{"formula": "monoclinic ZrO2", "sg": "P2_1/c, no. 14", "xc": "r2SCAN with independent particles and G0W0's gap", "νd": 43.5, "variation of the optical absorption onset with polarisation [eV]": 0.56, "independent-particle electronic dielectric constant": 4.35, "maximum theoretical power conversion efficiency (PCE) of a solar absorber layer 500 nm thick [%]": 0.0, "abs. coeff. (230 nm) [per μm]": 0.00, "experimental value": "ZrO2 (phase not stated): electronic permittivity 4.8 (from refractive index squared)"}
{"formula": "CaZr2O5", "sg": "P2_1/c, no. 14", "xc": "r2SCAN with independent particles and HSE06's gap", "νd": 41.7, "variation of the optical absorption onset with polarisation [eV]": 0.24, "independent-particle electronic dielectric constant": 4.46, "abs. coeff. (589 nm) [per μm]": 0.00}
{"formula": "orthorhombic CaHfO3", "sg": "Pnma, no. 62", "xc": "r2SCAN with independent particles and HSE06's gap", "νd": 45.2, "variation of the optical absorption onset with polarisation [eV]": 0.12, "independent-particle electronic dielectric constant": 3.82, "abs. coeff. (589 nm) [per μm]": 0.00}
{"formula": "Be2In2Si2O7", "sg": "Pc, no. 7", "xc": "r2SCAN with independent particles and HSE06's gap", "νd": 9.2, "variation of the optical absorption onset with polarisation [eV]": 0.08, "independent-particle electronic dielectric constant": 3.77, "maximum theoretical power conversion efficiency (PCE) of a solar absorber layer 500 nm thick [%]": 1.5, "abs. coeff. (589 nm) [per μm]": 0.00}
{"formula": "Si13F42", "sg": "Pm, no. 6", "xc": "r2SCAN with independent particles and HSE06's gap", "νd": 9.1, "variation of the optical absorption onset with polarisation [eV]": 4.52, "independent-particle electronic dielectric constant": 1.78, "maximum theoretical power conversion efficiency (PCE) of a solar absorber layer 500 nm thick [%]": 3.2, "abs. coeff. (589 nm) [per μm]": 0.00}
{"formula": "ordered BeGe0.5Si0.5N2", "sg": "I-4, no. 82", "xc": "r2SCAN with independent particles and HSE06's gap", "νd": 47.9, "variation of the optical absorption onset with polarisation [eV]": 0.14, "independent-particle electronic dielectric constant": 4.42, "maximum theoretical power conversion efficiency (PCE) of a solar absorber layer 500 nm thick [%]": 0.0, "abs. coeff. (589 nm) [per μm]": 0.00}
{"formula": "Tl4CdNb2O8", "sg": "P-4, no. 81", "xc": "r2SCAN with independent particles and HSE06's gap", "νd": 13.7, "variation of the optical absorption onset with polarisation [eV]": 0.83, "independent-particle electronic dielectric constant": 3.75, "maximum theoretical power conversion efficiency (PCE) of a solar absorber layer 500 nm thick [%]": 4.5, "abs. coeff. (589 nm) [per μm]": 0.00}
{"formula": "KSbP2S6", "sg": "P2_1, no. 4", "xc": "r2SCAN+rVV10 with independent particles and HSE06's gap", "νd": 11.4}
{"formula": "CsAl3Te5", "sg": "P21/c", "xc": "r2SCAN+rVV10 with independent particles and HSE06's gap", "νd": 9.6}
{"formula": "Ca2Hf5O12", "sg": "P-1, no. 2", "xc": "r2SCAN with independent particles and HSE06's gap", "νd": 48.2, "variation of the optical absorption onset with polarisation [eV]": 0.15, "independent-particle electronic dielectric constant": 3.92, "abs. coeff. (589 nm) [per μm]": 0.00}
{"formula": "Zn2SnS2Cl4", "sg": "P-4m2, no. 115", "xc": "r2SCAN+rVV10 with independent particles and HSE06's gap", "νd": 18.6, "variation of the optical absorption onset with polarisation [eV]": 1.02, "independent-particle electronic dielectric constant": 3.97, "maximum theoretical power conversion efficiency (PCE) of a solar absorber layer 500 nm thick [%]": 4.0, "abs. coeff. (589 nm) [per μm]": 0.00}
{"formula": "La5GaTi4O17", "sg": "Pnnm, no. 58", "xc": "r2SCAN with independent particles and HSE06's gap", "νd": 29.1, "variation of the optical absorption onset with polarisation [eV]": 0.44, "independent-particle electronic dielectric constant": 4.70, "maximum theoretical power conversion efficiency (PCE) of a solar absorber layer 500 nm thick [%]": 0.0, "abs. coeff. (589 nm) [per μm]": 0.00}
{"formula": "Y4Si3H4Br4F10", "sg": "P-1", "xc": "r2SCAN with independent particles and HSE06's gap", "νd": 29.5, "variation of the optical absorption onset with polarisation [eV]": 1.48, "independent-particle electronic dielectric constant": 3.03, "maximum theoretical power conversion efficiency (PCE) of a solar absorber layer 500 nm thick [%]": 0.0, "abs. coeff. (589 nm) [per μm]": 0.00}
{"formula": "Pb3ZnO4", "sg": "P2_13, no. 198", "xc": "r2SCAN with independent particles and HSE06's gap", "νd": 9.8, "variation of the optical absorption onset with polarisation [eV]": 0.00, "independent-particle electronic dielectric constant": 4.56, "maximum theoretical power conversion efficiency (PCE) of a solar absorber layer 500 nm thick [%]": 4.0, "abs. coeff. (589 nm) [per μm]": 0.00}
{"formula": "RbGa3S5", "sg": "P2_1/c, no. 14", "xc": "r2SCAN+rVV10 with independent particles and HSE06's gap", "νd": 20.5}
{"formula": "Si3F10", "sg": "P1", "xc": "r2SCAN with independent particles and HSE06's gap", "νd": 7.5, "independent-particle electronic dielectric constant": 1.78, "maximum theoretical power conversion efficiency (PCE) of a solar absorber layer 500 nm thick [%]": 3.2, "abs. coeff. (589 nm) [per μm]": 0.00}